Simulation summary

Formula & Case & Functional & Remark & Result \\
\hline
CH3N(CH3)CHCN(CH3)CH3 adsorbed on Co(0001) & - & rev-vdW-DF2 & - & nearest surface Co distance from adsorbate N 2.06 angstrom; nearest surface Co distance from adsorbate C 1.93 angstrom; r_max(C–N), adsorbate-internal bonds 1.49 angstrom; adsorbate C–C bond length 1.42 angstrom \\
NH₃/CoAl(110) with mixed Al/Co termination & - & rev-vdW-DF2 & - & nearest surface Co distance from adsorbate N 2.06 angstrom; r_max(N–H), adsorbate-internal bonds 1.03 angstrom \\
N₂O adsorbed on a bare CoSi₂(111) slab with a Si-Co-Si surface trilayer & coverage 0.91 per nm², intact & rev-vdW-DF2 & at best metastable, as a reacted form is lower in r2SCAN+rVV10 & minimum N-Co distance between adsorbate N and surface Co 1.89 angstrom \\
SiN(C(CH₃)(NCH(CH₃)₂))(CH(CH₃)₂) on the Co/Si-terminated CoSi(100) surface & - & rev-vdW-DF2 & - & nearest surface Co distance from adsorbate N 2.05 angstrom; shortest bond between an Si atom of the adsorbate and an Si atom of the surface 2.29 angstrom; nearest surface Co distance from adsorbate Si 2.39 angstrom; r_max(C–C), adsorbate-internal bonds 1.53 angstrom; r_max(C–N), adsorbate-internal bonds 1.50 angstrom; r(N–Si) within the adsorbate 1.77 angstrom \\